Simulation summary

ordered W$_{0.5}$Mo$_{0.5}$Te$_{2}$ in Pmmn
functional: rVV10
shear modulus (Hill average): 27.66 GPa
Young's modulus (Hill average): 67.55 GPa
Poisson's ratio (Hill average): 0.221